* amorphous InGaZnO4 generated with a cooling rate of 270 K/ps, O atom (bonded to 1 In, 1 Ga and 2 Zn at 1.89 to 2.31 Å), melt-quench model no. 7, without defects: LAK on r2SCAN geometries (remark: such values missed their lab check; a learned potential made the glass) electric quadrupole coupling constant C_Q of the O-17 nucleus -1.53 MHz